Simulation summary

r²SCAN+rVV10 predicts that cristobalite-like germanium diselenide (I-42d) has a net magnetic moment μ of 0.00 μ_B/atom. DFT (r2SCAN) gives RbRu2P2 (I4/mmm) a V/N of 21.5 Å³ per atom. DFT (r2SCAN) gives ordered LiI0.5Br0.5 (Pna21) a clamped-ion dielectric permittivity ε(∞) of 2.91. r²SCAN+rVV10 predicts that Ti(SeO3)(SeO4) (P3) has a ΔEf of -1.50 eV atom⁻¹. DFT (r2SCAN) predicts that PdSnS (P213) has a V/N of 19.6 Å³ per atom. r²SCAN+rVV10 gives La2Zn5Sn (Cmcm) a ΔEf of -0.52 eV atom⁻¹. DFT (r2SCAN) gives Ra3Ga3NbSi2O14 (C2) a ΔEf of -2.81 eV atom⁻¹. DFT (r2SCAN) gives Sr2ScO2(AsO4) (Cmc21) a low-frequency dielectric constant of 9.5. DFT (r2SCAN) predicts that BaGaSnH (P3m1) has a theoretical Kane energy at the minimum direct band gap of 12.96 eV and a theoretical blueshift of the optical absorption onset from the electronic band gap of 0.07 eV. DFT (r2SCAN) gives Mg3CuAl3Si2 (P-62m) a ΔEf of -0.14 eV atom⁻¹. DFT (r2SCAN) gives Na2ZrCl6 (P21/c) a net magnetic moment μ of 0.00 μ_B/atom. r²SCAN+rVV10 predicts that NaPa2TaO8 (I-42m) (remark: without LO-TO splitting) has a highest-frequency Γ mode without LO–TO splitting of 768 cm⁻¹. DFT (r2SCAN) gives sodium hexafluoroarsenate (R3) a V/N of 15.2 Å³ per atom. PBEsol, for the best-conducting or the mean polarisation gives SrCaInN (Cmcm) (wavelength: 1064, thickness: 10) (remark: above a zero of ε1 at 0.28 eV that is too damped to count) a lowest plasmon energy ħω_p (highest-conductivity or averaged polarization) of 10.58 eV. DFT (r2SCAN) gives LuZrCN (P4/mmm) a V/N of 13.1 Å³ per atom. hybrid DFT (HSE06) gives GaNH2 (P3m1) a theoretical Eg (direct) of 4.92 eV. r²SCAN+rVV10 predicts that Cs2AgIrF6 (Fm-3m) has a V/N of 17.2 Å³ per atom. hybrid DFT (HSE06) predicts that cubic cesium tin bromide (Pm-3m) has a theoretical E_gap of 0.70 eV. DFT (r2SCAN) predicts that Na3SrW4O7N5 (P1) (remark: without LO-TO splitting) has a highest-frequency Γ mode without LO–TO splitting of 1081 cm⁻¹. DFT (r2SCAN) gives La2YbS4 (I-42d) (temperature: 300) a 4-phonon to total scattering rate ratio for heat-carrying modes (phonon BTE, r2SCAN, 300 K) of 13 % and a phonon MFP at 50% of cumulative κL at 300 K from the Boltzmann transport equation with r2SCAN of 18.1 nm. DFT (r2SCAN) predicts that BaLaGaO4 (I4mm) has a ΔEf of -2.91 eV atom⁻¹. PBEsol with the coupling to phonons gives CaCoSi (P4/nmm) a Sommerfeld coefficient of 6.57 mJ/(mol K²). r²SCAN+rVV10 predicts that Sb3S4Cl (P21) has a wavenumber of the lowest optical phonon at the Γ point of 28 cm⁻¹, a highest zone-centre phonon wavenumber with the longitudinal-optical (LO) correction of 347 cm⁻¹ and a mean wavenumber of the polar vibrational modes of 65 cm⁻¹. r²SCAN+rVV10 gives KNO3 (R3m) a net magnetic moment μ of 0.00 μ_B/atom. anisotropic Eliashberg theory in r²SCAN gives TiIrSi (Pnma) a Tc within anisotropic Migdal-Eliashberg theory at the r2SCAN level of 9.1 K. a learned potential, harmonic, on a structure that the potential relaxed and DFT didn't gives Sr3W2O9 (R-3) a lowest Γ-point optical phonon frequency from a machine-learned potential (negative if imaginary) of 47 cm⁻¹, a maximum phonon frequency at Γ from a machine-learned interatomic potential (no NAC) of 876 cm⁻¹, a lowest phonon frequency at cell-doubling wavevectors from a machine-learning potential (negative if imaginary) of -32 cm⁻¹, a largest imaginary phonon frequency from a machine-learning potential (given as negative, 0 if none) of -32 cm⁻¹ and a maximum phonon frequency (machine-learning potential) of 877 cm⁻¹. r²SCAN+rVV10 gives nickel ditelluride (C2/c) (remark: without LO-TO splitting) a highest-frequency Γ mode without LO–TO splitting of 264 cm⁻¹. DFT (r2SCAN) gives LiRhF4 (I41md) a V/N of 10.9 Å³ per atom. DFT (r2SCAN) predicts that NaZr2CO2 (P-3m1) has a V/N of 12.6 Å³ per atom. optB86b-vdW predicts that NbReSe4 (Pmma) has a net magnetic moment μ of 0.00 μ_B/atom. HSE06+D3 predicts that ZrTe3Cl6 (P2) has a ΔEf of -1.15 eV atom⁻¹. DFT (r2SCAN) predicts that FeRh3 (Pm-3m) has a ρ of 11.23 g/cm3, an E_hull (compound itself excluded from the hull) of 17 meV atom⁻¹ and a DOS at the Fermi level of 0.87 per eV per atom.